At the MACE-MPA-0 (machine-learned potential) level, Zn4TeO7 in F-43m shows a volume of 13.8 Å³/atom.

At the GGA-PBE level, TiVO4 in I-4m2 (+2.25% shear strain between [110] and [001]) shows a mean distance to the nearest neighbour of 1.921 Å, a shortest distance from Ti to its first shell of neighbours of 1.931 Å and a longest distance from Ti to its first shell of neighbours of 2.023 Å.

At the LDA level, anti-CdCl2-type Cs<sub>2</sub>O (remark: without LO-TO splitting) shows a highest zone-center phonon of 325 cm-1.

At the AM05 level, VZrN<sub>2</sub> in P-6m2, no. 187 (remark: doubtful) shows a mean Fermi velocity of 3.113 10⁵ m/s.

According to HSEsol, ScRbO<sub>2</sub> in P6<sub>3</sub>/mmc, no. 194 (-3% (0001) biaxial strain) has a computed band gap of 4.94 eV.

At the WC level, Cu<sub>5</sub>Pt in C2/m, no. 12 (+1% axial strain in the [001] direction) shows a volume of 12.1 Å³/atom.

At the RPBE level, Co<sub>2</sub>Mo in Fd-3m, no. 227 shows a magnetic moment of 0.44 μB/atom.

According to RPBE, ordered Sc<sub>0.5</sub>Al<sub>0.5</sub>N in P4/mmm, no. 123 (-1% axial strain in the [100] direction) has a volume of 10.3 Å³/atom.

According to r²SCAN, Al<sub>2</sub>Cd<sub>3</sub>Ge<sub>3</sub>C<sub>2</sub> in P-6m2, no. 187 (at 3 GPa) has a computed band gap of 0.00 eV.

At the GGA-PBEsol level, TiWRuAl2 in I4mm (-1% uniaxial strain along [100]) shows a volume of 14.6 Å³/atom.

According to LDA, Al<sub>5</sub>Co<sub>2</sub> in C2/m, no. 12 (+0.8% (100) biaxial strain) has a density of states within about 0.2 eV of the Fermi level of 0.417 states/eV per atom, an energy relative to the unstrained cell of 1.437 meV/atom and a mean in-plane stress, positive in tension of 2.176 GPa.

At the GGA-PBEsol level, Sn7Si in P3m1 (-0.75% biaxial strain in the (0001) plane) shows a volume of 32.5 Å³/atom.

According to PBE+D3(BJ), ordered GaTe<sub>0.75</sub>S<sub>0.25</sub> in P3m1, no. 156 (ε<sub>biax</sub> = -3% in the (0001) plane, all other strains zero) has a lowest optical phonon at the zone centre (negative if imaginary) of 21.95 cm⁻¹.

At the GGA-PBEsol level, Mg2ZrO4 in Imma (+1% uniaxial strain along [010]) shows an energy relative to the unstrained cell of 0.849 meV/atom and a uniaxial stress, positive in tension of 2.448 GPa.

According to GGA-PBEsol, Al<sub>5</sub>Rh<sub>4</sub>Co in P4/m, no. 83 (at 20 GPa) has a change in volume of -7.703 %.

At the PET-OMat-S (machine-learned potential) level, a sheet of VS<sub>2</sub> shows a mean in-plane Young's modulus of the sheet of 85.62 N/m.